Calculated properties

Compound, Symmetry, System, Functional, Remark, Calculated band gap [eV], experiment
YLuH2O2S2, Pm, -, DFT-PBEsol, -, 2.52, -
HfZrSnSe6, P3m1, -, DFT (LDA), -, 0.00, -
hexagonal Mn3Ge, P63/mmc, +0.75% uniaxial strain along [0001], PBEsol+DMFT, -, 0.00, "unstrained Mn3Ge (phase not stated): band gap = 0 eV (a metal, no gap)"
Mn4Pt5Ni, P4/mmm, at 1.5 GPa, DFT (LDA), doubtful, 0.00, -
Na3AuTe2, I4132, +1.2% [111] uniaxial strain, hybrid DFT (HSE06), -, 2.92, -
SnPtS3Te, P3m1, -1.6% [11-20] uniaxial strain, r²SCAN+rVV10, -, 0.00, -
WMo8, I4/mmm, -, HISS, -, 0.00, -
perovskite KNiF3, Pm-3m, -, TPSS, -, 2.11, "band gap = 6.2 eV (cubic perovskite, approximate value)"